Cr3HfN4 [Pm-3m], Zr-on-Cr substitution, 1-in-12 replacement; GGA-PBEsol (remark: not the ground state; doubtful); electronic density of states near the Fermi level (within about 0.4 eV): 0.386 states/eV per atom; total magnetic moment per cell: 30.68 Bohr magnetons
Ge5Si2C [P3m1]; GFN1-xTB (tight binding); electronic density of states near the Fermi level (within about 0.4 eV): 0.128 states/eV per atom
LaRu4P12 [Im-3], Co substituting for Ru, 1 in 8; r2SCAN+rVV10 (remark: doubtful); electronic density of states near the Fermi level (within about 0.4 eV): 0.171 states/eV per atom
GaAl7SrBa [Cm]; GGA-PBE; electronic density of states near the Fermi level (within about 0.4 eV): 0.289 states/eV per atom; mixing energy relative to BaSrGa8 and BaSrAl8 in the C2/m structure: -7.846 meV per atom
Ti8N5 [P-4m2], neutral vacancy on the N sublattice (site 3 of 4), 26-atom supercell; DFT-LDA; electronic density of states near the Fermi level (within about 0.4 eV): 0.639 states/eV per atom
Y2PCl3 [P4/mmm], neutral Y vacancy, 24-atom cell; r2SCAN meta-GGA (remark: doubtful); electronic density of states near the Fermi level (within about 0.4 eV): 0.441 states/eV per atom
W2TaN3 [P-6m2]; GGA-PBEsol; electronic density of states near the Fermi level (within about 0.4 eV): 0.457 states/eV per atom
Ti3WSi3Ge [Pm], Al-on-Si substitution (next to 4 Ge, 2 Si, 4 Ti and 2 W), dopant: Al, 16.7%; r2SCAN meta-GGA; electronic density of states near the Fermi level (within about 0.4 eV): 0.508 states/eV per atom
rock-salt HfC [Fm-3m], Cl-on-C substitution, 1-in-16 replacement; GGA-PBE; electronic density of states near the Fermi level (within about 0.4 eV): 0.202 states/eV per atom
TaNb2CN2 [P-6m2], V substituting for Nb, 1 in 8; GGA-PBEsol; electronic density of states near the Fermi level (within about 0.4 eV): 0.404 states/eV per atom
NiIrSi [P-62m]; r2SCAN+rVV10; electronic density of states near the Fermi level (within about 0.4 eV): 0.508 states/eV per atom
VTaN2 [P-6], Sb-on-Ta substitution (site 2 of 3), dopant: Sb, 11.1%; GGA-PBEsol; electronic density of states near the Fermi level (within about 0.4 eV): 0.260 states/eV per atom
LaPtInSi2 [Pmm2], Ge substituting for Si (site 3 of 4), 25% Ge; GGA-PBE; electronic density of states near the Fermi level (within about 0.4 eV): 0.368 states/eV per atom
Ni2PtCoFe4 [P4/mmm], Zn-on-Ni substitution (next to 8 Fe and 4 Pt), 1-in-8 replacement; GGA-PBEsol; electronic density of states near the Fermi level (within about 0.4 eV): 0.904 states/eV per atom; spin polarisation near the Fermi level: -25.43 %; total magnetic moment per cell: 52.47 Bohr magnetons; highest spin magnetic moment among all atomic sites: 2.599 Bohr magnetons
Cu2LaSi2 [I4/mmm]; GGA-PBE; electronic density of states near the Fermi level (within about 0.4 eV): 0.288 states/eV per atom
Ti5MoIr6 [Pm], neutral H interstitial, 24-atom cell; GGA-PBEsol; electronic density of states near the Fermi level (within about 0.4 eV): 0.698 states/eV per atom
W2NbTiS4Se4 [P-6m2], Sb-on-Se substitution (site 1 of 2), dopant: Sb, 6.25%; PBE+D3(BJ); electronic density of states near the Fermi level (within about 0.4 eV): 0.484 states/eV per atom
Ni4YTb [F-43m]; revPBE; electronic density of states near the Fermi level (within about 0.4 eV): 1.474 states/eV per atom; spin polarisation near the Fermi level: -55.57 %; highest spin magnetic moment among all atomic sites: 5.890 Bohr magnetons
Nb2TaTiC4 [P4mm], neutral vacancy on the C sublattice (next to 5 Nb and 1 Ti), 32-atom supercell; GGA-PBEsol; electronic density of states near the Fermi level (within about 0.4 eV): 0.337 states/eV per atom
A15 AlNb3, Mg-on-Al substitution, dopant: Mg, 25%; PW91; electronic density of states near the Fermi level (within about 0.4 eV): 1.287 states/eV per atom
ordered YZn0.5Hg0.5 [Fm-3m]; SCAN; electronic density of states near the Fermi level (within about 0.4 eV): 0.670 states/eV per atom
HfCaAs2 [R-3m], W-on-Hf substitution, -0.5% equibiaxial strain in (0001) ∥ cubic {111}, replacing 1 in every 7; GGA-PBEsol; electronic density of states near the Fermi level (within about 0.4 eV): 0.299 states/eV per atom
NiCo3Si4 [R3], neutral vacancy on the Ni sublattice, 32-atom supercell; optB88-vdW; electronic density of states near the Fermi level (within about 0.4 eV): 0.344 states/eV per atom
NbTa3Hf2C6 [Pm], neutral Hf on the Ta site (site 3 of 3), 24-atom supercell; optB88-vdW; electronic density of states near the Fermi level (within about 0.4 eV): 0.272 states/eV per atom